{"formula": "cobalt nickel silicide Co3Ni2Si10", "sg": "I4/mmm, No. 139", "case": "biaxial ε∥ = -1.6%, (110) plane", "xc": "DFT (PBE)", "density of states N(E) averaged over approximately EF ± 0.4 eV [states/eV per atom]": 0.220, "E_strained − E_unstrained [meV per atom]": 4.347, "average in-plane stress (tensile positive) [GPa]": -3.362}
{"formula": "NdC3O6H3", "sg": "R3m, No. 160", "xc": "DFT (r2SCAN)", "remark": "doubtful", "density of states N(E) averaged over approximately EF ± 0.4 eV [states/eV per atom]": 0.218}
{"formula": "Ge5C7", "sg": "Cm, No. 8", "case": "-2.25% biaxial strain parallel to (010), zero out-of-plane strain", "xc": "DFT (r2SCAN)", "density of states N(E) averaged over approximately EF ± 0.4 eV [states/eV per atom]": 0.125, "E_strained − E_unstrained [meV per atom]": 7.253, "average in-plane stress (tensile positive) [GPa]": -5.245}
{"formula": "gallium aluminum arsenide GaAl2As3", "sg": "P-3m1, No. 164", "xc": "DFT (PBE)", "density of states N(E) averaged over approximately EF ± 0.4 eV [states/eV per atom]": 0.430}